With r2SCAN with spin–orbit coupling, we obtain for full-Heusler Fe₂GeTi a valence-band Δ_SO of 0.030 eV, a spin splitting of the valence band of 0.00 meV, a spin-splitting coefficient α_VB of 0.00 eV Å, a SOC-induced conduction-band spin splitting of 0.00 meV and a conduction-band spin-splitting coefficient α of 0.00 eV Å.
Calculations on monoclinic Cd₂K₂OSe₂ (C2/m) with r2SCAN with spin–orbit coupling yield a valence-band Δ_SO of 0.23 eV, a spin splitting of the valence band of 0.00 meV, a spin-splitting coefficient α_VB of 0.00 eV Å, a SOC-induced conduction-band spin splitting of 0.00 meV and a conduction-band spin-splitting coefficient α of 0.00 eV Å.
With r2SCAN with spin–orbit coupling, we obtain for cubic F₆Fr₂NaRh (Fm3̄m) a valence-band Δ_SO of 0.24 eV, a spin splitting of the valence band of 0.00 meV, a spin-splitting coefficient α_VB of 0.00 eV Å, a SOC-induced conduction-band spin splitting of 0.00 meV and a conduction-band spin-splitting coefficient α of 0.00 eV Å.
Calculations on C20H44N4NiO4P2S4 (P-1) with r2SCAN with spin–orbit coupling yield a valence-band Δ_SO of 0.17 eV, a spin splitting of the valence band of 0.00 meV, a spin-splitting coefficient α_VB of 0.00 eV Å, a SOC-induced conduction-band spin splitting of 0.00 meV and a conduction-band spin-splitting coefficient α of 0.00 eV Å.
With r2SCAN with spin–orbit coupling, we obtain for orthorhombic Ca₂S₃Sr (Immm) a valence-band Δ_SO of 0.096 eV, a spin splitting of the valence band of 0.00 meV, a spin-splitting coefficient α_VB of 0.00 eV Å, a SOC-induced conduction-band spin splitting of 0.00 meV and a conduction-band spin-splitting coefficient α of 0.00 eV Å.
Calculations on La3MgGaSe7 (P63) with r2SCAN with spin–orbit coupling yield a valence-band Δ_SO of 0.42 eV, a spin splitting of the valence band of 9 meV, a spin-splitting coefficient α_VB of 0.18 eV Å and a SOC-induced conduction-band spin splitting of 11 meV.
Calculations on tetragonal In₂P₄SnZn (I4̄2m) with r2SCAN with spin–orbit coupling yield a valence-band Δ_SO of 0.086 eV, a spin splitting of the valence band of 0.00 meV and a SOC-induced conduction-band spin splitting of 0.00 meV.
With r2SCAN with spin–orbit coupling, we obtain for cubic rubidium thioarsenate (I4̄3m) a valence-band Δ_SO of 0.038 eV, a spin splitting of the valence band of 0.00 meV and a SOC-induced conduction-band spin splitting of 0.00 meV.
Calculations on monoclinic Ca₆SSe₅ (C2/m) with r2SCAN with spin–orbit coupling yield a valence-band Δ_SO of 0.36 eV, a spin splitting of the valence band of 0.00 meV, a spin-splitting coefficient α_VB of 0.00 eV Å, a SOC-induced conduction-band spin splitting of 0.00 meV and a conduction-band spin-splitting coefficient α of 0.00 eV Å.
With r2SCAN with spin–orbit coupling, we obtain for Ba2SrCaSe4 (P2/m) a valence-band Δ_SO of 0.40 eV, a spin splitting of the valence band of 0.00 meV, a spin-splitting coefficient α_VB of 0.00 eV Å, a SOC-induced conduction-band spin splitting of 0.00 meV and a conduction-band spin-splitting coefficient α of 0.00 eV Å.
With r2SCAN with spin–orbit coupling, we obtain for spinel Lu₂MgSe₄ a valence-band Δ_SO of 0.42 eV, a spin splitting of the valence band of 0.00 meV, a spin-splitting coefficient α_VB of 0.00 eV Å, a SOC-induced conduction-band spin splitting of 0.00 meV and a conduction-band spin-splitting coefficient α of 0.00 eV Å.
Calculations on tetragonal ordered Na₀.₅Li₀.₅Cl (P4/mmm) with r2SCAN with spin–orbit coupling yield a valence-band Δ_SO of 0.13 eV, a spin splitting of the valence band of 0.00 meV, a spin-splitting coefficient α_VB of 0.00 eV Å, a SOC-induced conduction-band spin splitting of 0.00 meV and a conduction-band spin-splitting coefficient α of 0.00 eV Å.
Calculations on cubic Rb₃TaTe₄ (I4̄3m) with r2SCAN with spin–orbit coupling yield a valence-band Δ_SO of 0.42 eV, a spin splitting of the valence band of 0.00 meV and a SOC-induced conduction-band spin splitting of 0.00 meV.
With r2SCAN with spin–orbit coupling, we obtain for Li2AgAuI4 (I-42m) a valence-band Δ_SO of 0.41 eV, a spin splitting of the valence band of 13 meV, a spin-splitting coefficient α_VB of 0.32 eV Å, a SOC-induced conduction-band spin splitting of 0.00 meV and a conduction-band spin-splitting coefficient α of 0.09 eV Å.
Calculations on cubic Cs₂F₆IrK (Fm3̄m) with r2SCAN with spin–orbit coupling yield a valence-band Δ_SO of 0.75 eV, a spin splitting of the valence band of 0.00 meV, a spin-splitting coefficient α_VB of 0.00 eV Å, a SOC-induced conduction-band spin splitting of 0.00 meV and a conduction-band spin-splitting coefficient α of 0.00 eV Å.
Calculations on cubic FRb₃Se (Pm3̄m) with r2SCAN with spin–orbit coupling yield a valence-band Δ_SO of 0.32 eV, a spin splitting of the valence band of 0.00 meV, a spin-splitting coefficient α_VB of 0.00 eV Å, a SOC-induced conduction-band spin splitting of 0.00 meV and a conduction-band spin-splitting coefficient α of 0.00 eV Å.